Q: What does PBEsol give for Ti2NF2Br (space group Pmmm)?
A: The ΔHf is -2.26 eV/atom.

Q: What does PBE give for CaZnPI (space group No. 160)?
A: The ΔHf is -0.97 eV/atom.

Task: estimate the PET-OMAD-S (machine-learned potential) result for InAlAsSb (space group No. 160).
Answer: ΔHf -0.18 eV/atom

Q: What does r2SCAN give for GeSi11 (space group No. 115) (+3.6% biaxial strain in the (001) plane, other dimensions held)?
A: The CBM effective mass is 0.28 m_e.

Q: What does PBE+U give for CaNiSi2O6 clinopyroxene (+1% uniaxial strain along [001])?
A: The largest on-site spin moment is 1.762 Bohr magnetons.

Q: What does LDA give for Cs2Mg5Sn3 (space group I4/mmm) (remark: doubtful)?
A: The density of states within about 0.2 eV of the Fermi energy is 0.208 states/eV per atom.

Q: What does PBEsol give for InGaN2 (space group Cm) (-0.5% uniaxial strain along [001])?
A: The atomic volume is 13.3 Å^3/atom.

Q: What does mBJ give for RbCuMnS2 (space group No. 119) (-4.5% biaxial strain in the (001) plane, other dimensions held)?
A: The magnetic moment per atom is 1.00 μ_B/atom.

Task: estimate the r2SCAN result for Pb2Ti2P3Cl3 (space group P-6m2) (at 1.5 GPa).
Answer: density of states within about 0.2 eV of the Fermi energy 0.307 states/eV per atom

In the lab, InN (P63mc) shows a band gap of 0.7 eV (wurtzite, 298 K, approximate).
Task: estimate the PBE0 result for wurtzite indium mononitride (space group No. 186).
Answer: calculated lowest direct band-gap energy E_dir 1.416 eV

Task: estimate the LAK result for Ta2Nb4C3 (space group No. 164) (+1.5% uniaxial strain along [1-100], other dimensions held) (remark: doubtful).
Answer: density of states within about 0.2 eV of the Fermi energy 0.249 states/eV per atom

Q: What does LAK give for hcp elemental magnesium (space group No. 194) (+2.25% uniaxial strain along [11-20])?
A: The density of states within about 0.2 eV of the Fermi energy is 0.350 states/eV per atom and the stress along the uniaxial loading direction (positive for tension) is 0.192 GPa.

Q: What does MACE-MPA-0 (machine-learned potential) give for Zn2SeTe (space group No. 3) (remark: without LO-TO splitting)?
A: The highest phonon wavenumber at q = 0 (without LO–TO splitting) is 201 cm^-1.

Task: estimate the PBE+rVV10L result for GaTaCSn (space group No. 156) (at 1.5 GPa).
Answer: density of states within about 0.2 eV of the Fermi energy 0.484 states/eV per atom

Task: estimate the LDA result for an isolated sheet of Sb4Se3Te3 (+1.5% biaxial strain in its plane).
Answer: conduction band minimum below the vacuum level 5.07 eV

Q: What does PBEsol give for CdZnGa4O8 (space group No. 216) (-2.4% uniaxial strain along [110])?
A: The strain-induced change in total energy is 3.856 meV/atom and the stress along the uniaxial loading direction (positive for tension) is -4.549 GPa.

Q: What does GFN1-xTB (tight binding) give for NbW3S2Se6 (space group No. 8) (-0.8% biaxial strain in the (001) plane)?
A: The calculated E_gap is 0.00 eV.

Q: What does PBE+D3 give for Pb3Si (space group No. 156) (remark: without LO-TO splitting)?
A: The highest phonon wavenumber at q = 0 (without LO–TO splitting) is 246 cm^-1.

Task: estimate the PBEsol result for ScAl2N3 (space group P3m1) (+2% biaxial strain in the (0001) plane) (remark: without LO-TO splitting).
Answer: highest phonon wavenumber at q = 0 (without LO–TO splitting) 747 cm^-1

Task: estimate the SevenNet-l3i5 (machine-learned potential) result for manganese diboride (space group No. 191) (+1.5% biaxial strain in the (0001) plane).
Answer: strain-induced change in total energy 3.972 meV/atom and mean in-plane stress σ∥ (positive = tensile) 5.558 GPa

Q: What does SevenNet-0 (machine-learned potential) give for RuNiGe4 (space group No. 166) (+1% biaxial strain in the (11-20) plane)?
A: The strain-induced change in total energy is 0.866 meV/atom and the mean in-plane stress σ∥ (positive = tensile) is 0.808 GPa.

Q: What does PBE give for Fe2PtPdNi8 (space group No. 6)?
A: The magnetic moment per atom is 0.95 μ_B/atom.

Q: What does rigid-ion Morse (force field) give for MgZnO2 (space group Pmc21) (+1% uniaxial strain along [100]) (remark: without LO-TO splitting)?
A: The highest phonon wavenumber at q = 0 (without LO–TO splitting) is 639 cm^-1.

Task: estimate the LDA result for SnMoS4 (space group No. 187).
Answer: atomic volume 18.7 Å^3/atom